Simulation summary

## H/Si(100)-(2×1) (1 H per dimer atom) vs a-SiO2 (OH density 4.1 nm⁻²), initial uptake of tricarbonyl(trimethylenemethane)ruthenium with no inhibitor, precursor at 10 Pa
transition-state theory on optB88-vdW//r²SCAN+rVV10 (no better than guessing on published processes) results
remark: r2SCAN+rVV10 missed its lab check on sticking probabilities; first steps on ideal surfaces, not a film's selectivity; one patch of a glass that a learned potential made; the limits are for a further step that takes 1 s or no time; the reference surface relaxed to a lower form; the slab has a lower form; this approach missed its lab check on selectivity; uptake on H-terminated Si is rough
lower limit of log10 of the uptake rate on H-terminated Si over that on SiO2 (350 °C): -7.3
upper limit of log10 of the uptake rate on H-terminated Si over that on SiO2 (350 °C): -3.4